Simulation summary

La4Al6O15 [C2/c] / r²SCAN / elastic constant (C11) 148 GPa / elastic constant (C12) 64.9 GPa / elastic constant (C13) 85.0 GPa / elastic constant (C22) 135 GPa / elastic constant (C23) 60.1 GPa / elastic constant (C33) 114 GPa